First-principles data

formula, space group, system, theory, remark, result
(001) face of bare monoclinic HfO₂, -, "ordered monolayer of the thiol C10H5F17S (R-SH → RS* + H*, R = 1H,1H,2H,2H-perfluorodecyl, H* on a surface anion), molecules packed at 3.79 per nm², 1 to a cell", BEEF-vdW on rev-vdW-DF2 geometries, this kind of calculation missed its lab check; such changes were mostly too negative, "change in work function on coating (the step in the vacuum level, with no band bending) 0.46 eV"
NbP, I41md, "free-standing 1.21 nm diameter [100] nanowire, 24 atoms per repeat, as Nb12P12, 300 K, current along the wire", PBEsol on rescaled r2SCAN geometries, not checked against measurements, ballistic conductance (Fermi level shifted by -0.2 eV) 5.15 G₀; ballistic conductance (Fermi level shifted by -0.1 eV) 5.46 G₀; ballistic conductance (Fermi level shifted by +0.1 eV) 7.17 G₀; ballistic conductance (Fermi level shifted by +0.2 eV) 7.33 G₀
hafnon (HfSiO₄), -, "interstitial H (Hᵢ), charge 0, spin 1/2, about C2 symmetry, nucleus: Hf with 8 O at 2.11 to 2.26 Å, 3.23 Å from the atom with the most spin, mean of 2 alike", r2SCAN on HSE06 geometries, this charge is never the stable one, net spin on the atom (in its Voronoi cell) 0.003 electrons
NH₃(ads) → NH₂(ads) + H(ads) on Mo(321) at a C precoverage of 9.0 nm⁻², -, lateral cell area: 1.11 nm², optB88-vdW//rev-vdW-DF2, "the same calculation in rev-vdW-DF2 missed its lab check on clean surfaces' barriers; the surface itself rearranges; the layer rearranges into a higher form than its reference, and a lower one may exist; the search may have missed a lower arrangement of the layer; may include a further rebuilding of the surface", reverse activation barrier from the separately adsorbed products 1.53 eV
gas-phase dissociative electron attachment e⁻ + GaEt → Ga⁻ + C2H5, -, -, B2GP-PLYP-D3(BJ)//ωB97X-D3(BJ), not checked against measurements; an atom's spin-orbit lowering may be too small, thermochemical threshold energy at 0 K 2.23 eV
p(2×2) asymmetric-dimer reconstruction of clean Ge(100), -, "N atom (bonded to 2 C, and to Ge of the surface) of intact adsorbed pyridine, coverage = 0.78/nm2", PBEsol ΔSCF on r2SCAN+rVV10 geometries, "less sure, as electrons probably drifted into a level that the hole pulls down", "core-level N 1s binding energy (from the vacuum level of the adsorbate-free surface, calibrated to one measured line) 405.01 eV"
low-density amorphous InGaZnO₄ (4.75 g/cm³), -, "Ga atom (bonded to 4 O; 2.65 Å from the defect) at interstitial H (charge +1; as a hydroxyl; nearest metals Zn at 2.4 Å, Zn at 2.4 Å, Ga at 2.7 Å, In at 2.9 Å and Zn at 3.4 Å)", DFT-r2SCAN, "not checked against measurements; a learned potential made the glass; without the cell's charged background, about 0.2 eV higher per unit of positive charge; with the core hole its sign may differ", initial-state Ga 1s binding-energy shift (relative to its element's mean in the defect-free film) 0.44 eV; initial-state Ga 1s binding-energy shift (relative to the same atom without the defect) 0.23 eV
tetragonal tungsten silicide WSi₂, No. 139, "hop of a host Si atom into an adjacent Si vacancy, jump vector (-0.5, -0.5, -0.17) in fractional coordinates, jump length 2.63 Å", RPBE, not checked against measurements, energy barrier 0.62 eV
Rh(111)/Si-terminated 3C-SiC(111) coincidence interface containing Ti, -, "areal solute density 1/0.75 nm⁻², commensurate 4:3 surface cells, θ = 30°, ε(SiC) = 0.7%, 0.7%", DFT-r2SCAN, "not checked against measurements; an idealized interface, with no sites tried inside the SiC", segregation energy from a substitutional site in bulk Rh (negative if bound) (most stable site) -0.11 eV
am-SiO₂ with a surface OH concentration of 4.1 per nm², -, "N atom (in a molecule with no bond to the surface; bonded to H and 2 Si; accepting an H bond from O, donating an H bond to O) of intact adsorbed SiMe3(NHSiMe3), coverage = 0.69/nm2", r2SCAN ΔSCF on r2SCAN+rVV10 geometries, "its lab check passed, but had no case like this; one small patch, and a learned potential made the glass; the surface is metastable, as it has a lower form", "core-level N 1s binding energy (from the vacuum level of the adsorbate-free surface, calibrated to one measured line) 403.24 eV"
a single Mo adatom at a close-packed step of Ta(110), -, -, transition-state theory on PBEsol, the same calculation in r2SCAN+rVV10 missed its lab check on barriers, rate per path of descending the step by a hop (25 °C) 5.9e-24 s⁻¹; rate per path of descending the step by a hop (100 °C) 8.7e-17 s⁻¹; rate per path of descending the step by a hop (250 °C) 1.3e-08 s⁻¹; rate per path of descending the step by a hop (400 °C) 0.00044 s⁻¹
in-plane V_Se–V_Se complex in freestanding single-layer GaSe, -, -, dielectric-dependent range-separated hybrid r2SCAN, such values missed their lab check, transition level above valence band (+2/+1) 0.53 eV; transition level below conduction band (+2/+1) 3.20 eV; transition level relative to the vacuum level (+2/+1) -6.26 eV; transition level above valence band (+1/0) 0.98 eV; transition level below conduction band (+1/0) 2.76 eV; transition level relative to the vacuum level (+1/0) -5.82 eV
F at the asymmetric 61.9° grain boundary (1 -5 5)/(-7 -1 1) (Σ17) in fluorite CoSi2, -, "lowest-energy configuration found, 3.96 solute atoms/nm²", LAK + Landauer transport, the same calculation in r2SCAN missed its lab check on pure metals' clean boundaries; the solute changed the boundary's structure; a lower structure may exist; may not be converged, specific resistance added to the clean boundary's 0.54 fΩ m²; specific resistance 3.63 fΩ m²; mean electron reflection probability (incident from the (1 -5 5) grain) 74.3 %; mean electron reflection probability (incident from the (-7 -1 1) grain) 74.0 %; Landauer conductance per area 0.2042 ×10¹⁵ S/m²
amorphous ternary oxide containing indium and zinc in a mole ratio of 1 to 5, -, "Zn atom (bonded to 5 O; 3.76 Å from the defect) at an O vacancy (charge +2; the missing O was bonded to 4 Zn; nearest metals Zn at 1.9 Å, Zn at 2.0 Å, Zn at 2.1 Å, Zn at 2.5 Å and Zn at 2.9 Å)", DFT-r2SCAN, "not checked against measurements; a learned potential made the glass; without the cell's charged background, about 0.2 eV higher per unit of positive charge; with the core hole its sign may differ", initial-state Zn 1s binding-energy shift (relative to its element's mean in the defect-free film) 0.18 eV; initial-state Zn 1s binding-energy shift (relative to the same atom without the defect) 0.04 eV
"Ge-doped t-Hf₀.₅Zr₀.₅O₂ (P42/nmc, 6.25% Ge on cation sites)", -, "stress-free, Hf₁₅Zr₁₅Ge₂O₆₄ SQS supercell, one configuration", DFT-HSE06, "not checked against measurements; the tetragonal cell is distorted, and is tetragonal only on average", calculated band gap (counting any defect levels) 5.94 eV
gaseous CH4, -, name: methane, ωB97X-D3(BJ), -, Hirshfeld charge on the C atom -0.16 e; Hirshfeld charge on each H atom 0.04 e
lone indium adatom on suspended monolayer 1H-MoTe₂ with one oxygen dopant replacing an Te atom of the upper face, -, -, rev-vdW-DF2 on r2SCAN+rVV10 geometries, not checked against measurements, barrier to pass through the sheet from where it lands (from above) 3.52 eV; barrier to pass through the sheet from where it lands (from below) 2.98 eV
gaseous PtOBr⁻, -, "triplet, anion of: bromooxoplatinum", ωB97X-D3(BJ), -, Hirshfeld charge on the Pt atom -0.10 e; Hirshfeld charge on the O atom -0.43 e; Hirshfeld charge on the Br atom -0.47 e; Hirshfeld spin population on the Pt atom 1.02; Hirshfeld spin population on the O atom 0.86; Hirshfeld spin population on the Br atom 0.12
amorphous 1:1:2 indium-gallium-zinc oxide, -, "In atom (bonded to 5 O; 3.16 Å from the defect) at interstitial H (charge -1; as H on metal; nearest metals Zn at 1.7 Å, In at 2.1 Å, Zn at 2.3 Å, Ga at 2.6 Å and In at 3.2 Å)", HSE06 on r2SCAN geometries, "such values missed their lab check, which had only other elements; a learned potential made the glass; usually not the lowest form at this charge", quadrupole coupling C_Q of ¹¹⁵In -180 MHz
monoclinic HfO₂(010) slab contacted on both sides by TiN(001), -, Hf atom (bonded to 7 O at 2.06 to 2.35 Å and 1 N at 2.68 Å; 2.7 Å into the monoclinic HfO2(010) from the electrode's outer plane) in a stack, LAK ΔSCF on r2SCAN geometries, "atoms' shifts narrowly missed their lab check; one small model of the interface; the stack has a lower, rebuilt form; a final state screened by an electron from the metal, up to 1 eV under the poorly screened one; the oxide's binding energies are probably too high", "difference of the Hf 4f binding energy from that of gaseous HfF4 (the solid's counted from the Fermi level, and the gas's from the vacuum level) -7.60 eV"
gaseous CoH(chd), -, "name: (1,3-cyclohexadiene)hydridocobalt", PBE0-D3(BJ)//ωB97X-D3(BJ), not checked against measurements; a ground state's spin is unsure, adiabatic electron affinity 0.58 eV; anion vertical detachment energy 1.15 eV
pair of neutral Ni and W atoms in vacuum, -, "state: lowest found, energy reference: free atoms", scalar-relativistic PBE0, not checked against measurements, interaction energy (0.8 Å apart) 397.6 eV; interaction energy (0.9 Å apart) 229.3 eV
amorphous TiO2 with 4.1 OH per nm², -, "reaction O-H* + RuCpEt(CO)2 → O-RuEt(CO)2* + CpH (RuCpEt(CO)2 = dicarbonyl(cyclopentadienyl)(ethyl)ruthenium), 1.46 nm² cell, gas at 10 Pa", transition-state theory on rev-vdW-DF2//r2SCAN+rVV10, this method missed its lab check on sticking probabilities; a higher saddle may lie on the way; one patch of a glass that a learned potential made; with estimated vibrations, log10 of the rate constant of the reaction from the adsorbed state in s⁻¹ (250 °C) 1.7
CHCHCH adsorbed on the Si-terminated NiSi₂(111) surface, -, -, RPBE//rev-vdW-DF2, the same calculation in rev-vdW-DF2 missed its lab check, formation energy (against CH4(g) and H2(g)) 4.20 eV
"germanium dangling bond with two Ge neighbors and one O neighbor, near the interface between Ge(001) and Al₂O₃", -, "0.2 Å deep in Ge, interface 2, bottom Ge(001)/Al₂O₃ interface", HISS, one site in one model; a metastable level in HSE06; the same calculation in HSE06 failed its lab check on Si and SiC, transition level above valence band of Ge (+1/0) 0.50 eV; transition level above valence band of Ge (0/-1) 0.44 eV
amorphous In-Ga-Zn oxide (In:Ga:Zn = 2:1:3), -, "O atom (bonded to 1 In, 1 Ga and 1 Zn; 3.36 Å from the defect) at an O vacancy holding two H (charge +2; as one H on metal and a hydroxyl; the missing O was bonded to 1 In and 2 Zn; nearest metals Zn at 1.9 Å, In at 2.2 Å, Zn at 2.4 Å, In at 3.1 Å and Zn at 3.6 Å)", DFT-r2SCAN, such values missed their lab check; a learned potential made the glass, quadrupole coupling C_Q of ¹⁷O 4.58 MHz; field-gradient asymmetry η 0.36
gas-phase reaction SbH2(iPr) → SbH2 + iPr, -, -, ωB97M-V//PBE0-D3(BJ), -, bond dissociation enthalpy at 298 K 209.5 kJ/mol; Gibbs energy of reaction at 298 K and 1 bar 158 kJ/mol; Gibbs energy of reaction at 500 K and 1 bar 124 kJ/mol; Gibbs energy of reaction at 700 K and 1 bar 90 kJ/mol
"amorphous Si₂N₂O with surface NH₂ (1.7 nm⁻²), OH (3.4 nm⁻²) and NH (3.4 nm⁻²)", -, "band of the O-H stretch of OH bonded to Si (the higher in wavenumber of 2 such; one mode per cell), A_cell = 1.2 nm²", r2SCAN+rVV10, "not checked against measurements; one small patch, and a learned potential made the glass", "infrared intensity (per cell, field normal to the surface) 3.6 km/mol"
vacuum-separated HfO₂ (-111) slab containing 6 cation layers and constructed from the monoclinic structure (space group P21/c), -, "2 Hf of the second cation layer replaced by Dy, with 1 O vacancy, per 44 Å² cell, no adsorbates", r2SCAN+rVV10, not checked against measurements, solution energy (taking up bixbyite Dy2O3 and giving off monoclinic HfO2) 0.482 eV per Dy; change on doping in the vacuum-level step (face near the dopants minus far face) -0.06 eV
gaseous BH2(NEtMe), -, name: (ethylmethylamino)borane, binary-encounter-Bethe (BEB) theory on Hartree-Fock orbitals with an ωB97M-V threshold, not checked against measurements, total electron-impact ionization cross section at 70 eV 12.5 Å²; total electron-impact ionization cross section at 100 eV 12.2 Å²; total electron-impact ionization cross section at 200 eV 9.72 Å²; total electron-impact ionization cross section at 500 eV 5.69 Å²; total electron-impact ionization cross section at 1000 eV 3.45 Å²
hexagonal wurtzite Al₀.₆₇Sc₀.₃₃N having Zn on 18.8% of its cation sites and compensating vacancies on 6.25% of its N sites, -, "stress-free, Al₂₃Sc₁₆Zn₉N₄₅ SQS supercell, one configuration", r2SCAN+rVV10, not checked against measurements, lattice constant a 3.335 Å; lattice constant c 4.963 Å
vacuum-separated Hf₀.₅Zr₀.₅O₂ (001) slab containing 8 cation layers and constructed from the monoclinic structure (space group P21/c), -, "Hf/Zr in alternate layers, double-sided adsorption, 2 H₂O per side, cell area 27 Å²", PBEsol on r2SCAN+rVV10 geometries, not checked against measurements, energy relative to the bulk monoclinic (P21/c) phase and free H2O at 0 K -29.1 meV per cation; energy of the crystal that it was cut from relative to the bulk monoclinic (P21/c) phase 0.1 meV per cation